c-BN, O_{N}–S_{N} center, charge state 0 by r2SCAN (remark: such values missed their lab check, which had only other elements) → initial-state shift in B 1s core-electron binding energy (ΔCEBE) from its perfect-crystal value, for a single atom 1.5 Å from the defect center -1.43 eV, initial-state B 1s core-level binding-energy shift relative to the perfect crystal, averaged over 2 atoms 1.9 Å from the defect center 0.52 eV, initial-state B 1s core-level binding-energy shift relative to the perfect crystal (single atom 2.2 Å from the defect center, lower value of the 2 inequivalent sites at that distance) -0.82 eV, average initial-state B 1s core-level shift (CLS, binding-energy scale) from pristine bulk for 2 atoms in the shell 2.2 Å from the defect center, higher in value of the shell's 2 environments 0.28 eV, initial-state shift in B 1s core-electron binding energy (ΔCEBE) from its perfect-crystal value, for a single atom 3.1 Å from the defect center 0.29 eV, initial-state B 1s core-level binding-energy shift relative to the perfect crystal, averaged over 2 atoms 3.9 Å from the defect center -0.58 eV